Zn impurity in a Σ7 [-111](321) symmetric tilt boundary of BCC Mo, substitutional solute on the Mo site, 1.08 atoms nm⁻²; LAK + Landauer transport (remark: the same calculation in r2SCAN missed its lab check on pure metals' clean boundaries; may not be converged); RA_doped − RA_clean: 0.105 fΩ m²; specific resistance (resistance × area): 0.907 fΩ m²; mean electron reflectivity: 51.0 %; Landauer–Büttiker conductance per unit area: 0.5620 ×10¹⁵ S/m²
MgZn7Se8 (F-43m), Sb on Mg's site, an ordered alloy, with the pure elements as reservoirs; HSE06 (remark: not checked against measurements); ΔHf (EF = E_VBM + Eg/2): 3.96 eV; favored charge state for the Fermi level at the gap center: 1 e; charge-state +3 formation energy (EF at the VB maximum): 2.08 eV; charge-state +2 formation energy (EF at the VB maximum): 2.13 eV; charge-state +1 formation energy (EF at the VB maximum): 2.71 eV; charge-state 0 formation energy (EF at the VB maximum): 4.73 eV
O-vacancy defect near the interface between Si2N2O and Si(001), d = 1.9 Å from interface 1 into a-Si2N2O, local coordination 2 × Si; HSE06 (remark: one site in one model; one charge is only metastable; this method missed its lab check; includes rebonding); ΔQ (+2/0): 6.2 amu^½ Å
aqueous oxidation of the Si-P bond of SiH2(OH)-PH2 (a cluster model of phosphorus-doped silicon) by H2O2 with NH3, stepwise oxidation by 1 molar preassociated etchant with 3 added explicit waters; LC-ωPBE-D3(BJ)/SMD//B3LYP-D4 (remark: this method missed its lab check; the change with temperature is unreliable); log10 of the per-bond transition state theory rate in s⁻¹ at 80 °C with 1 M preformed etchant complex: 0.5
AuAl2 (Fm-3m), Bi migration by the vacancy mechanism, on Al's site, paired with a vacancy of Al; r2SCAN (remark: this method missed its lab check; an upper bound); diffusion activation energy at constant vacancy concentration: 0.52 eV
alpha-alumina (R-3c, #167), C–Hf defect pair (C_{O}–Hf_{Al}), charge 0, spin 1/2, about C1 symmetry, nucleus: O with 4 Al at 1.87 to 1.94 Å, 2.83 Å from the atom with the most spin; DD-PBE0 on HSE06 geometries; ¹⁷O Fermi contact term: -5.77 MHz; anisotropic ¹⁷O hyperfine coupling constant b (A∥ = a + 2b): -2.02 MHz; spin density integrated over the atom's Voronoi cell: 0.011 electrons
amorphous In-Zn oxide (In:Zn = 1:1), Zn atom (bonded to 3 O; to 4 O without the defect; 1.42 Å from the defect) at an O vacancy (charge 0; the missing O was bonded to 1 In and 2 Zn; nearest metals Zn at 1.4 Å, Zn at 1.7 Å, In at 1.9 Å, Zn at 3.4 Å and Zn at 3.5 Å); LAK on r²SCAN geometries (remark: such values missed their lab check; a learned potential made the glass; the sign means little, as η is near 1); ⁶⁷Zn quadrupolar coupling constant C_Q: -15.8 MHz
reaction Ni(CH2CHCH2)(Cp)* → Ni(CH2CHCH)(Cp)* + H* on Ni-terminated δ-Ni2Si(100) (axes b < a < c) precovered with 7.6 H per nm², in-plane cell area 1.05 nm²; rev-vdW-DF2 (remark: this method missed its lab check on clean surfaces' barriers; the barrier may be too high, as the path starts above the reactants' lowest state; the layer rearranges into a higher form than its reference, and a lower one may exist; it binds differently on the clean surface); change in apparent activation energy relative to the clean surface, both measured from the gas phase: 1.89 eV
silicon (Si), substitutional S impurity (S_{Si}), charge +1, spin 1/2, about Td symmetry, nucleus: Si with 4 Si at 2.36 Å, 6.59 Å from the atom with the most spin, mean of 12 alike; r²SCAN on HSE06 geometries; spin density integrated over the atom's Voronoi cell: 0.000 electrons
zinc-blende InP (F-43m), Na on In's site, charge -1, spin 1/2, about C3v symmetry, nucleus: In with 4 P at 2.55 to 2.57 Å, 2.56 Å from the atom with the most spin, mean of 3 alike; r²SCAN on HSE06 geometries (remark: the isotropic part lacks core polarization; in a test radical the isotropic part was over 25% off the all-electron value); isotropic hyperfine coupling constant a_iso for ¹¹⁵In: -83.4 MHz; anisotropic ¹¹⁵In hyperfine interaction constant b (A∥ = a + 2b): -3.51 MHz
rhodium aluminide (RhAl) (Pm-3m, #221), vacancy-mediated migration of Au, on the Rh sublattice, in a pair with one Rh vacancy; optB86b-vdW on r²SCAN geometries (remark: the same calculation in r2SCAN missed its lab check; an upper bound); diffusion activation energy at constant vacancy concentration: 3.02 eV
a-In-Ga-O (cation ratio In:Ga = 1:5), O atom (bonded to 1 In and 2 Ga; 2.56 Å from the defect) at interstitial H (charge -1; as H on metal; nearest metals Ga at 1.7 Å, In at 1.8 Å, Ga at 2.3 Å, In at 2.8 Å and Ga at 3.6 Å); r2SCAN (remark: not checked against measurements; a learned potential made the glass; usually not the lowest form at this charge; without the cell's charged background, about 0.2 eV higher per unit of positive charge; with the core hole its sign may differ); initial-state chemical shift of the O 1s binding energy from its mean in the defect-free film: 0.05 eV; initial-state O 1s core-level binding energy shift relative to the same atom in the defect-free structure: 0.16 eV
a-In-Zn-O (cation ratio In:Zn = 2:1), mean spectrum of 8 random O atoms, no defects, quench #2, broadening = 1 eV, energy calibrated to expt. ZnO peak; LAK with a full core hole on r²SCAN geometries (remark: such values missed their lab check; a learned potential made the glass); O K-edge absorption threshold (taken at a cross-section of 0.25 Mb): 531.39 eV; normalized first moment of the O K-edge XAS spectrum over 528–548 eV: 538.38 eV; O K-edge XAS peak position (1st of 2 peaks): 533.2 eV; E_peak (O K-edge XAS, 2nd of 2 peaks): 537.2 eV
a-Ga-Zn-O (cation ratio Ga:Zn = 1:5), O atom (bonded to 3 Ga; 2.67 Å from the defect) at interstitial H (charge -1; as H on metal; nearest metals Zn at 1.6 Å, Ga at 1.7 Å, Ga at 3.1 Å, Zn at 3.2 Å and Zn at 3.4 Å); r2SCAN (remark: such values missed their lab check; a learned potential made the glass; usually not the lowest form at this charge); ¹⁷O quadrupolar coupling constant C_Q: 5.00 MHz; electric field gradient asymmetry parameter: 0.47
boron-doped amorphous silica (4 B per 15 Si, Si30B8O72 supercell), one H2O molecule, at rest in the lowest-energy site of one cell, centered 2.06 Å from the nearest atom of the pristine glass, shortest contact O–B 1.70 Å; r²SCAN+rVV10 (remark: the glass is a bond-switching model); atoms-in-molecules (AIM) net molecular charge: 0.02 e; maximum intramolecular bond distance: 0.981 Å; displacement of the most displaced atom of the amorphous host: 0.31 Å; glass deformation energy E_def: 0.92 eV
surface dissociation step CH2CNH* + * → CH2CN* + H* on Al/Ru-terminated RuAl(110); r²SCAN+rVV10//rev-vdW-DF2 (remark: the same calculation in rev-vdW-DF2 missed its lab check; the slab's lower magnetic state isn't used); Ea from the adsorbed reactant: 1.33 eV; apparent activation barrier, referenced to the gas-phase reactant: -1.52 eV
near-interface Ge dangling bond with three Ge back-bonds at GeO2/Ge(001), 1.5 Å into the Ge from interface 2, total charge 0, reaction: Ge• + NH3 → Ge-NH2 + H; r²SCAN+rVV10 (remark: one path at one site in one model; the bonds that change differ from those named; the released atom ends up bonded, not free; not checked against measurements); forward barrier height: 1.36 eV
α-quartz silica (P3221, #154), F–Hf defect pair (F_{O}–Hf_{Si}), lowest-energy configuration for each charge state; HSE06 (remark: not checked against measurements); relaxation volume for q = +1, EF at the VBM: 7.7 Å3; trace of the relaxation volume tensor for q = +1, EF at the CBM: 24.5 Å3; dE_f/dε_∥ ((001) biaxial strain, tension positive, charge state +1, EF = E_VBM): -28 meV/%; strain derivative of the defect formation energy for uniaxial stress along [100] (tensile strain positive), charge state +1, EF at the VBM, minimum over defect orientations: -54 meV/%; maximum strain derivative of the defect formation energy over orientations, uniaxial tension along [100], charge state +1, Fermi level at the VBM: 37 meV/%
monoclinic HfO2 (P21/c), Ta on Hf's site next to interstitial H, net spin 0 μB at charge +2 and 1 μB at charge +1, in a metastable form at charge +1; DD-r²SCAN (remark: one charge is never the lowest (negative U); the pair isn't bound at some charges; such barriers missed their lab check, and real ones can be far lower); Marcus barrier height for electron trapping at the defect with charge +2: 0.21 eV
the reaction BH3* → BH2* + H* on Rh(211) precovered with 1.7 acac per nm², 1.78 nm² cell, acac: acetylacetonate; rev-vdW-DF2 (remark: this method missed its lab check on clean surfaces' barriers; any barrier to entering the layer is left out); apparent activation barrier, referenced to the gas-phase reactant: -2.63 eV
zinc-blende boron arsenide, Fe at an interstitial site (Fe_{i}), q = +1, S = 3/2, without phonon–carrier scattering, n_def = 1×10²⁰ cm⁻³; r²SCAN + T-matrix and Boltzmann transport (remark: this method missed its lab check on dopants that give free carriers; leaves out scattering by the defect's spin or reorientation; rough, as its electronic state depends on the k-points); loss of lattice thermal conductivity (LTC) at room temperature: 91 %; 300 K thermal resistivity rise due to defects: 6.6 m K/kW
Sr-doped, O-deficient tetragonal Hf0.5Zr0.5O2 (P42/nmc) with Sr on 3.12% of cation sites and compensating vacancies on 1.56% of O sites, epitaxially strained to the (111) plane of the polar phase at +2% biaxial strain, in its own lowest-energy orientation, single Zr16Hf15SrO63 SQS; LDA (remark: the same calculation in r2SCAN+rVV10 missed its lab check; the tetragonal cell is distorted, and is tetragonal only on average); ΔE relative to the polar Pca2_1 film: 11.4 meV per formula unit
non-crystalline In–Ga–Zn oxide with [In]:[Ga]:[Zn] = 3:2:1, O atom (bonded to 1 In and 2 Ga; 2.97 Å from the defect) at interstitial H (charge -1; as a hydroxyl; nearest metals Ga at 2.5 Å, In at 2.7 Å, In at 2.9 Å, In at 2.9 Å and In at 3.0 Å); HSE06 on r²SCAN geometries (remark: such values missed their lab check; a learned potential made the glass; it may ionize in a larger cell; metals trap two of the electrons, and in HSE06 such forms are almost never as stable as charge +1; includes a lasting rearrangement of the glass); ¹⁷O quadrupolar coupling constant C_Q: 4.26 MHz
In2O3 (amorphous), reaction In-O + CH3OH → In-OCH3 + H-O of one molecule with one In-O bond, site-averaged over 3 representative bonds; r²SCAN on r²SCAN+rVV10 geometries (remark: the same calculation in r2SCAN+rVV10 missed its lab check on reaction energies; a learned potential made the glass; the search is unsure in glasses with a metal; many such bonds gave no path; at some sites the attacked bond doesn't fully break; at some sites it includes a lasting rearrangement of the glass); reaction energy ΔE referenced to the isolated molecule and the bare glass, negative if favorable: 3.58 eV